Simulation summary

scandium aluminum oxide Sc$_9$Al$_3$O$_2$ [P$\bar{3}$m1], Co atom occupying an Al lattice site (site 1 of 2), 16.7% Co
functional: MGGAC
density of electronic states g(E) within roughly 0.4 eV on either side of the Fermi level: 0.690 states/eV per atom
spin polarization near the Fermi level: 16.23 %
cell spin magnetic moment: 3.372 μB
largest atomic spin magnetic moment: 1.922 μB

rubidium osmium fluoride Rb$_2$OsF$_6$ [P$\bar{3}$m1]
functional: r²SCAN
remark: doubtful: the run may have ended in a false, metastable or unconverged electronic or spin state
density of electronic states g(E) within roughly 0.4 eV on either side of the Fermi level: 0.335 states/eV per atom
spin polarization near the Fermi level: -100 %

nickel aluminum germanide Ni$_4$AlGe [Pmc2$_1$], neutral Al-on-Ge antisite defect, 24-atom cell
functional: DFT-LDA
density of electronic states g(E) within roughly 0.4 eV on either side of the Fermi level: 0.571 states/eV per atom

Mn2FeGaN [P4/mmm], V substituting for Mn, 1 in 12
functional: rMS-RPBEl
remark: doubtful
density of electronic states g(E) within roughly 0.4 eV on either side of the Fermi level: 0.652 states/eV per atom
spin polarization near the Fermi level: -20.44 %
cell spin magnetic moment: 22.85 μB
largest atomic spin magnetic moment: 2.350 μB

intermetallic Hf$_2$Nb$_2$In [I4/mmm], Al atom occupying an In lattice site, 1 in 5
functional: HSE
density of electronic states g(E) within roughly 0.4 eV on either side of the Fermi level: 0.723 states/eV per atom

1T-ZrTe$_2$ [P$\bar{3}$m1]
functional: MS-B86bl
density of electronic states g(E) within roughly 0.4 eV on either side of the Fermi level: 0.301 states/eV per atom

Sc3Pd4Ag [R-3m], neutral Pd vacancy (next to 3 Ag, 6 Pd and 5 Sc), 32-atom cell
functional: r²SCAN
density of electronic states g(E) within roughly 0.4 eV on either side of the Fermi level: 0.563 states/eV per atom

Hf$_2$CSn [R$\bar{3}$m], neutral Hf self-interstitial, 28-atom cell
functional: r²SCAN
density of electronic states g(E) within roughly 0.4 eV on either side of the Fermi level: 0.422 states/eV per atom

intermetallic CeNi$_2$Al$_3$ [P6/mmm]
functional: r²SCAN
density of electronic states g(E) within roughly 0.4 eV on either side of the Fermi level: 1.235 states/eV per atom

chromium nickel boride Cr$_2$NiB$_2$ [P4/mbm], neutral B-on-Ni antisite defect, 40-atom cell
functional: HSE
density of electronic states g(E) within roughly 0.4 eV on either side of the Fermi level: 0.462 states/eV per atom

intermetallic Ba$_2$Pd$_3$In [R$\bar{3}$m], neutral Pd-on-In antisite defect, 24-atom cell
functional: vdW-DF3-opt1
density of electronic states g(E) within roughly 0.4 eV on either side of the Fermi level: 0.421 states/eV per atom

Nb4MoCN4 [P3m1, No. 156], neutral Nb antisite on the Mo site, 40-atom cell
functional: optB88-vdW
density of electronic states g(E) within roughly 0.4 eV on either side of the Fermi level: 0.213 states/eV per atom

vanadium silver gallium carbide V$_4$AgGaC$_2$ [P$\bar{6}$m2], N atom occupying a C lattice site, 1 in 8
functional: GGA-PBEsol
density of electronic states g(E) within roughly 0.4 eV on either side of the Fermi level: 0.589 states/eV per atom

scandium telluride ScTe [P6$_3$/mmc]
functional: HISS
density of electronic states g(E) within roughly 0.4 eV on either side of the Fermi level: 0.466 states/eV per atom

intermetallic Co$_3$Ni$_5$ [Pmm2], neutral Co-on-Ni antisite defect (site 4 of 5), 32-atom cell
functional: DFT-LDA
density of electronic states g(E) within roughly 0.4 eV on either side of the Fermi level: 1.265 states/eV per atom
spin polarization near the Fermi level: -61.56 %
cell spin magnetic moment: 32.96 μB
largest atomic spin magnetic moment: 1.636 μB

barium calcium tantalum oxide BaCaTa$_2$O$_6$ [P4/mmm], neutral F interstitial defect, 30-atom cell
functional: vdW-DF3-opt1
density of electronic states g(E) within roughly 0.4 eV on either side of the Fermi level: 0.227 states/eV per atom